single Ru atom adsorbed on monolayer MoTe2; r²SCAN+rVV10 (remark: the adatom is metastable, as it's lower once it enters or rearranges the surface); distance to the nearest Te atom (at its lowest site): 2.50 Å; height above the clean surface's outermost atom (at its lowest site): 1.18 Å; Bader charge (at its lowest site): -0.09 e; magnitude of its Hirshfeld spin moment (at its lowest site): 1.33 μB